DFT results

crystal & space group & method & remark & result \\
\hline
KNa2PO4 & I-42m & AM05 & doubtful & hole eff. mass (directional harmonic avg.) 4.303 m_e \\
Li8PoTe3 & Pm-3m & PBEsol & - & hole eff. mass (directional harmonic avg.) 0.418 m_e; Voigt–Reuss–Hill shear modulus 17.97 GPa; E_Hill 43.94 GPa; maximum zone-centre phonon frequency ω_max of the modelled cell 394.9 cm-1; mixing energy relative to Li2Po and Li2Te in the Fm-3m structure 1.637 meV/atom; ν (Hill average) 0.222 \\
SnIrNb & F-43m & LDA & doubtful & hole eff. mass (directional harmonic avg.) 0.374 m_e \\
SnZn2Se2S2 & C2 & PBEsol & - & hole eff. mass (directional harmonic avg.) 0.304 m_e; Voigt–Reuss–Hill shear modulus 22.46 GPa; E_Hill 56.13 GPa; maximum zone-centre phonon frequency ω_max of the modelled cell 325.1 cm-1; mixing energy relative to Zn2SnSe4 and Zn2SnS4 in the I-42m structure 3.202 meV/atom; ν (Hill average) 0.250 \\
BeHg3S4 & I-42m & r2SCAN+D3(BJ)-ATM & - & hole eff. mass (directional harmonic avg.) 0.243 m_e \\
Ba2Ag2Cd2S5 & C2/m & SG4 & - & hole eff. mass (directional harmonic avg.) 0.395 m_e \\
ZnCu2Br4 & I-42m & SCAN+rVV10 & - & hole eff. mass (directional harmonic avg.) 1.080 m_e \\
Pb3GeSn2S2Se4 & Amm2 & r2SCAN & doubtful: the gap is so narrow that the bands may be inverted & hole eff. mass (directional harmonic avg.) 0.145 m_e \\